Ba2PdZn4Ge3 (C222), Cu substituting for Zn (site 3 of 3), 1 in 12; PBEsol; density of states within about 0.4 eV of the Fermi energy 0.297 states/eV per atom
geikielite (MgTiO<sub>3</sub>), strontium atom occupying a magnesium lattice site, site fraction 1/14; r2SCAN+SOC; energy of substitution 0.7 eV